DFT results

crystal; system; functional; remark; configuration coordinate displacement ΔQ for the +1/-1 transition [amu^½ Å]
near-interface N dangling bond back-bonded to two Si for Si₃N₄ on Si(001); 0.7 Å from interface 1 on the Si side; DFT-HSE06; "one site in one model; this method failed its lab check; includes rebonding"; 7.9